DFT results

compound; symmetry; system; functional; remark; WF [eV]
HfNb2VC4 (100) surface; I4/mmm, tetragonal; 11.1 Å thick film; r2SCAN+SOC; -; 3.67
PtAuGa2; Pmc21; (010) surface, 12.7 Å film; DFT-HSE06; -; 4.53
LaScPd2Ga2; -; slab cut parallel to the (10-10) plane, ~12 Å thick, outermost Ga replaced by Al; optPBE-vdW; -; 4.47
Ba3In4Ge2 (010) surface; C2/m, monoclinic; 7.1 Å thick film; DFT-PBEsol; -; 3.05
ZrTi2Sn2Se10; -; neutral vacancy on the Ti sublattice (V(Ti)) in a sheet, 30-atom simulation cell; BEEF-vdW; doubtful; 5.97
La2Mn2O3Se2; I4/mmm; (100) surface, 6.0 Å film; DFT-r2SCAN; not the ground state; 2.89
NiSbO2 (001) surface; C2221, orthorhombic; 9.8 Å thick film; DFT-r2SCAN; -; 5.14
Co8Si; I4/mmm; (110) surface, 5.2 Å film; DFT-r2SCAN; -; 4.39